Calculated properties

Within HSE06 (partly with r2SCAN force constants) + T-matrix and Boltzmann transport, aluminum at the silicon position (Al_Si) in 4H-SiC (4H, hexagonal silicon site, -1 charge state, defect density 1e20 cm⁻³, electron-phonon scattering neglected, isotropic average) (remark: the same calculation in r2SCAN missed its lab check on dopants that give free carriers; the defect's scattering is probably a little low) is found to have a lattice thermal conductivity κ_L at 300 K including only the force-constant perturbation of the defect of 414 W/mK.

Within PBEsol (partly with r2SCAN force constants) + T-matrix and Boltzmann transport, antimony at the indium position (Sb_In) in bixbyite In2O3 (Ia-3, no. 206) (S6 site of the In sublattice, net charge +2, 1x10^20 defects per cm^3, ignoring scattering by free electrons and holes) (remark: the same calculation in r2SCAN missed its lab check on dopants that give free carriers; the defect's scattering is probably a little low) is found to have a lattice thermal conductivity at 300 K with a boundary scattering length of 20 nm of 3.46 W/mK, a lattice thermal conductivity at 300 K with a boundary scattering length of 100 nm of 5.80 W/mK and a lattice thermal conductivity at 300 K with a boundary scattering length of 1000 nm of 9.77 W/mK.